| formula | system | theory | remark | result |
|---|---|---|---|---|
| amorphous Ga2O3 | O atom (bonded to 3 Ga; 2.81 Å from the defect) at an O vacancy (charge 0; the missing O was bonded to 3 Ga; nearest metals Ga at 1.4 Å, Ga at 1.5 Å, Ga at 2.3 Å, Ga at 3.2 Å and Ga at 3.6 Å) | HSE06 on r2SCAN geometries | such values missed their lab check; a learned potential made the glass | ¹⁷O QCC (C_Q) 5.68 MHz |
| InGaZnO4 (amorphous, low density, 5.53 g/cm³) | O atom (of those within 4 Å) whose 1s level changes most at an O vacancy (charge 0) | HSE06 on r2SCAN geometries | such values missed their lab check; a learned potential made the glass; some sites may ionize in a larger cell; some sites include a lasting rearrangement of the glass | 4-site mean of the magnitude of C_Q = eQV_zz/h for O-17 bound to 1 In and 2 Ga 5.61 MHz; size of the quadrupole coupling C_Q of ¹⁷O (mean over the 7 sites where it's bonded to 1 In, 1 Ga and 1 Zn) 4.50 MHz |
| a-InGaZnO (In:Ga:Zn = 5:1:6) | Ga atom (neighbours O at 1.82, 1.82, 1.84 and 1.88 Å; nearest metal Zn at 3.15 Å), defect-free, quenched sample 4 | LAK ΔSCF on r2SCAN geometries | not checked against measurements; a learned potential made the glass | Ga 2p chemical shift in binding energy, referenced to the average of all Ga sites in the defect-free film 0.04 eV |
| the reaction CHCCHCHCHC* → CCHCHCHC* + CH* on Ir(111) | - | rev-vdW-DF2 | - | length of the breaking C-C bond at the TS 1.83 Å; magnitude of the imaginary frequency at the transition state in the rigid-slab approximation 511 cm-1; net Bader charge of the adsorbate at the transition state -0.73 e; zero-point energy contribution to the forward activation barrier -0.09 eV |
| gas-phase reaction Sn(OH)3 → Sn(OH)2 + OH | - | a collision-limit estimate on PBE0-D3(BJ) | not checked against measurements | log10 of the upper-bound first-order rate constant (s⁻¹) in the high-pressure limit at 200 °C -3.0; log10 of the upper-bound first-order rate constant (s⁻¹) in the high-pressure limit at 300 °C 0.4; log10 of the upper-bound first-order rate constant (s⁻¹) in the high-pressure limit at 400 °C 2.8 |
| atomic O adsorbed on bare β-Si3N4(0001) | coverage 0.67 per nm² | r2SCAN+rVV10 | the surface is metastable, as it has a lower form; a bond of the surface opens | Q_Bader(adsorbate), net -1.67 e; vacuum-level change caused by the adsorbate -0.06 eV; absolute value of the Hirshfeld magnetic moment on the adsorbate 0.00 Bohr magnetons |
| reaction chain-C6* → 2 CCC* on Si-terminated PtSi(011) (axes b < a < c) | chain-C6: a chain of bare carbon atoms | harmonic transition-state theory on r2SCAN+rVV10//rev-vdW-DF2 | the same calculation in rev-vdW-DF2 missed its lab check on barriers; the surface itself rearranges | log10 of the reverse reaction rate per site in s⁻¹ at unit coverages and 300 °C 5.1 |
| SiO2(101) surface (α-cristobalite) bearing 4.9 OH/nm² as single silanols | reaction O-H* + SiH3(NSi2H6) → O-SiH3* + disilazane (first ligand exchange), 1.63 nm² cell | RPBE//r2SCAN+rVV10 | not checked against measurements | adsorption energy prior to reaction, negative for binding 0.19 eV; reaction energy from separated reactants to separated products -0.40 eV; reaction energy excluding product desorption (separated reactants to adsorbed products) -0.15 eV; energy needed to release the adsorbed product into the gas phase -0.24 eV |